Simulation summary

Ni9Si2Sb in P4/mmm, Co substituting for Ni (site 2 of 4), 5.56% Co | r2SCAN+rVV10 | DOS within ~0.4 eV of EF: 0.628 states/eV per atom
TaMnGe(10-10) in P-62m, 22.2 Å film | PBEsol | work function φ: 4.34 eV
IrCo in R-3m, (10-11) surface, 6.8 Å film | PBEsol+DMFT | largest screened d-shell local moment in the paramagnetic phase: 0.963 μ_B | largest instantaneous d-shell moment m_inst: 1.687 μ_B | quasiparticle mass enhancement: 2.089
HfTi3Se8 in P-3m1 | N12 (remark: doubtful: it includes the strain energy of another functional's geometry) | mixing energy relative to HfSe2 and TiSe2 in the P-3m1 structure: 14.37 meV/atom
MgZn2Se2Te in P3m1, neutral vacant Te site (Va_{Te}) (next to 3 Mg and 1 Zn), 48-atom cell, from the pure elements | PBEsol | formation energy E_f: 2.41 eV
In4Al3Sb7 in Imm2, Cd incorporated on the In sublattice (Cd_{In}) (site 2 of 2), 1 in 8 | r²SCAN | cell parameter a: 4.494 Å | cell parameter along the b axis: 31.67 Å | c-axis length: 6.386 Å | average distance from the dopant site to its 4 nearest neighbors: 2.793 Å | ΔV_atom/V_atom: -0.299 %
Fe5Si3 in P63/mcm, Ir substituting for Fe (8-fold site), 1 in 20 | r²SCAN (remark: doubtful: the cells may differ in a second way, such as a distortion that only some of them made, so their differences needn't come from the stated change) | cell parameter a: 6.727 Å | c-axis length: 4.719 Å | average distance from the dopant site to its 8 nearest neighbors: 2.440 Å | ΔV_atom/V_atom: 1.917 %
Pt5Ni2Si in Pbam, neutral Si antisite on the Ni site (Si_{Ni}), 32-atom cell | PBEsol | DOS within ~0.4 eV of EF: 1.015 states/eV per atom | spin polarization near EF: -4.86 % | total spin magnetic moment of the cell: 1.014 μ_B | largest local magnetic moment (spin contribution): 0.185 μ_B
Rb2TeSe2 in Cc, neutral Rb vacancy (7-fold site), 30-atom cell | PBEsol (remark: doubtful) | total spin magnetic moment of the cell: 0.009 μ_B | largest local magnetic moment (spin contribution): 0.001 μ_B
WMoS3Se in Cm, 2D sheet, 3 layers | EV93 | calculated direct band gap: 0.724 eV
Cu4Zn2Si2TeSe7 in Cc, middle pair | r²SCAN | binding energy Eb of the defect pair (negative for attraction): -0.052 eV
Ti2Se(100) in C2/m, 6.9 Å film | LDA | work function φ: 4.24 eV